Calculated properties

When an O atom (bonded to 2 In and 1 Ga; 3.36 Å from the defect) at an O vacancy holding two H (charge 0; as two H on metals; the missing O was bonded to 2 In and 2 Zn; nearest metals In at 2.0 Å, Zn at 2.2 Å, In at 2.3 Å, Zn at 2.5 Å and Zn at 3.5 Å) in amorphous InGaZnO4 of low density (5.53 g/cm³) is calculated with r²SCAN (remark: not checked against measurements; a learned potential made the glass; with the core hole its sign may differ), the initial-state O 1s binding-energy shift (relative to its element's mean in the defect-free film) is -0.05 eV and the initial-state O 1s binding-energy shift (relative to the same atom without the defect) is 0.01 eV.